## CdF6Pb2 [I4/mmm, No. 139]
r2SCAN+rVV10 results
directionally averaged hole effective mass (harmonic mean): 1.012 m_e

## OSm [Fm-3m, No. 225], at 12 gigapascals
PW91 results
density of states N(E) averaged over approximately EF ± 0.2 eV: 3.156 states/eV per atom
mean Fermi velocity ⟨vF⟩: 0.664 10⁵ m/s
spin polarization P close to the Fermi level: 94.83 %
largest on-site spin moment: 5.510 μ_B